film of TaSe3(001) on Y3Al5O12(110) by r²SCAN+rVV10 → shortest distance across 1.79 Å
Nb(110) on a MgTiO3(0001) substrate by r²SCAN+rVV10 (remark: this method failed a lab check: a work of adhesion's change between two substrates) → work of separation 1.78 J/m², work of adhesion (at most twice the metal's surface energy) 1.78 J/m², contact angle 106 degrees
cubic ZnS(110)/CuAlS2(110) interface by r²SCAN+rVV10 with dielectric-dependent hybrid r²SCAN band edges → valence offset (film less substrate) -0.87 eV
film of LaSb(100) on CaWO4(001) by r²SCAN+rVV10 → shortest distance across 2.40 Å, interface dipole 0.14 eV
hexagonal BN(0001)/Tm2O2S(0001) interface by r²SCAN+rVV10 with HSE06 band edges (remark: 4f levels left out) → valence offset (film less substrate) -0.85 eV, conduction offset (film less substrate) 0.54 eV
film of NaF(100) on HfSiO4(110) by r²SCAN+rVV10 → work of separation 0.43 J/m², shortest distance across 2.00 Å, interface dipole -1.20 eV
TiAl/AlGaN2(0001) by r²SCAN with HSE06 band edges (remark: this method failed its lab check) → electron barrier 1.46 eV, hole barrier 2.73 eV
Mo3Ga/AlN(10-10) by r²SCAN → interface energy 2.45 J/m²
Pmc21 AlGaN2(110) [wurtzite (10-10)] on Fd-3m C(100) by r²SCAN+rVV10 → work of separation 3.51 J/m², shortest distance across 1.52 Å, interface dipole -1.45 eV
Fm-3m Au(110) on I23 Bi12SiO20(110) by r²SCAN+rVV10 with HSE06 band edges (remark: this method failed a lab check: a barrier's change between two metals on one substrate) → hole barrier 2.35 eV
film of TiO2(100) [P4_2/mnm] on LaP(100) by r²SCAN+rVV10 → work of separation 0.58 J/m², shortest distance across 2.50 Å, interface dipole 1.08 eV
PtTe/CdZnTe2(110) by r²SCAN → interface energy 0.69 J/m²